Simulation summary

When CaAgP (10-10) on cubic germanium telluride (111) is calculated with r2SCAN+rVV10, the work of separation is 1.34 J/m², the shortest distance across is 2.31 Å and the interface dipole is -2.07 eV. We ran r2SCAN+rVV10 with HSE06 band edges on Im-3m Nb(110) on Cmce BaB2Se6(001) (remark: this method failed a lab check: a barrier's change between two metals on one substrate) and found that its electron barrier is 0.636 eV and its hole barrier is 1.95 eV. When tin/gallium arsenide (110) is calculated with r2SCAN with HSE06 band edges (remark: this method failed a lab check: a barrier's change between two contacts on one III–V crystal; this method failed a lab check: a barrier's change between two nitrides or other such compounds on Si or Ge), the electron barrier is 0.684 eV and the hole barrier is 0.542 eV. As measured, Sn on GaAs has a Schottky barrier for electrons of 0.82 eV (300 K, n-type; average where reported values spread). When AlB2-type yttrium disilicide (10-11) deposited on bismuth ferrite (11-20) is calculated with r2SCAN+rVV10 with HSE06 band edges (remark: this method failed a lab check: a barrier's change between two metals on one substrate), the electron barrier is 0.778 eV and the hole barrier is 2.60 eV. When MgPdF6 (01-12) on rhombohedral alumina (01-12) is calculated with r2SCAN+rVV10, the work of separation is 1.05 J/m², the shortest distance across is 1.81 Å and the interface dipole is 1.99 eV. We ran r2SCAN+rVV10 on lithium (110) on TbMg (110) and found that its work of separation is 1.37 J/m², its shortest distance across is 2.79 Å and its contact potential is -0.427 eV. When PdCu3 (100) on tungsten carbide (10-10) is calculated with r2SCAN+rVV10, the work of separation is 3.71 J/m², the shortest distance across is 1.90 Å and the contact potential is -0.827 eV. When Ti2AlC (0001) deposited on yttrium tantalate (010) is calculated with r2SCAN+rVV10 with HSE06 band edges (remark: this method failed a lab check: a barrier's change between two metals on one substrate), the electron barrier is 1.03 eV and the hole barrier is 4.60 eV. We ran r2SCAN+rVV10 with HSE06 band edges on potassium zinc fluoride (110) on germanium (110), fit 2 and found that its valence offset (film less substrate) is -4.71 eV and its conduction offset (film less substrate) is 0.993 eV. We ran r2SCAN+rVV10 on palladium (110) on SrMg2As2 (0001) and found that its shortest distance across is 2.46 Å and its interface dipole is 1.46 eV. We ran r2SCAN+rVV10 with HSE06 band edges on silver zinc tin sulfide (001) on gallium phosphide (100) and found that its valence offset (film less substrate) is -1.15 eV and its conduction offset (film less substrate) is -2.04 eV. We ran r2SCAN+rVV10 on Pm-3m RuAl(100) on Pbam PbZrO3(001) (remark: this method failed a lab check: work of separation) and found that its work of separation is 2.86 J/m². When lanthanum disilicate (011) on lithium bromide (100) is calculated with r2SCAN+rVV10 with HSE06 band edges, the valence offset (film less substrate) is -1.23 eV and the conduction offset (film less substrate) is -0.418 eV. We ran r2SCAN+rVV10 on zirconium carbide (100) on LuIr2 (100) and found that its work of separation is 3.01 J/m², its shortest distance across is 2.02 Å and its contact potential is -0.973 eV. We ran r2SCAN+rVV10 on P63/mmc Zr(0001) on P-3m1 La2O3(0001) (remark: this method failed a lab check: work of separation) and found that its work of separation is 1.65 J/m². When bismuth iridate (110) on silicon carbide (110) [F-43m] is calculated with r2SCAN+rVV10, the shortest distance across is 1.48 Å and the interface dipole is -0.890 eV.